Computed values

Within rev-vdW-DF2//r²SCAN+rVV10, the removal of one surface atom as CuBr2(g) on initially clean Cu(111) after adsorption of 9.1 Br atoms per nm² (0.66 nm² supercell) (remark: not checked against measurements; a rebuilt layer, which a real surface needn't reach; an upper bound) is found to have a lowest removal energy found among the sites, with any ligands supplied by the surface of 0.88 eV. gaseous Ni(OAc)2 (name: bis(acetato)nickel) was studied in B2GP-PLYP-D3(BJ)//ωB97X-D3(BJ) (remark: not checked against measurements; a ground state's spin is unsure; an electronic state is unsure), where its vertical ionisation energy (VIE) equals 10.62 eV. HI* → H* + I* on O-precovered Mo(110) (10.7 O/nm²) (supercell area of 1.12 nm²) was studied in harmonic transition-state theory on optB88-vdW//rev-vdW-DF2 (remark: the same calculation in rev-vdW-DF2 missed its lab check on clean surfaces' barriers; the layer has a lower arrangement that the search missed; any barrier to entering the layer is left out; the saddle is mainly another motion than the bond's breaking), where its log₁₀ of the reaction probability per gas-surface collision at 300 °C, without blocking by the layer equals 0.0. A N–vacancy defect pair (N_C–v_C) in C [Fd-3m, #227] (charge -2, spin 1/2, about Cs symmetry, nucleus: C with 4 C at 1.48 to 1.55 Å, 1.48 Å from the atom with the most spin, mean of 2 alike) was studied in HSE06 hybrid DFT, where its carbon-13 contact hyperfine coupling equals -15.7 MHz, its anisotropic ¹³C HFC A_aniso (A∥ = A_iso + 2A_aniso) equals 0.90 MHz, its integrated spin magnetization in the atom's Voronoi volume equals -0.005 electrons, its spin-up minus spin-down s occupation in the atom's PAW sphere equals -0.002 electrons and its integrated p spin density inside the atomic PAW sphere equals -0.010 electrons.